First-principles data

At the DD-r2SCAN level, the silver interstitial (Agᵢ) in 4H-SiC (lowest-energy configuration for each charge state) (remark: not checked against measurements) shows a minimum principal component of the elastic dipole tensor, charge state +1, Fermi level at the valence band maximum (positive for expansion) of 22.5 eV, an intermediate principal value of the elastic dipole tensor (positive = expansive) for charge state +1, Fermi level at the VBM of 29.7 eV and a largest elastic dipole eigenvalue at charge +1, Fermi energy at the valence-band maximum (positive if the lattice expands) of 29.7 eV.

At the DFT-PBEsol level, a defect pair of carbon replacing oxygen and an oxygen vacancy (C_O–V_O) in m-HfO₂ (at the lowest point of the migration energy curve) (remark: not checked against measurements) shows a lowest eigenvalue of the elastic dipole tensor in charge state 0 (positive for lattice expansion) of 3.0 eV, a median of the three elastic dipole tensor eigenvalues for the defect with charge 0 (positive when the crystal tends to expand) of 4.8 eV and an elastic dipole tensor, max. principal value (q = 0, > 0 for expansion) of 8.6 eV.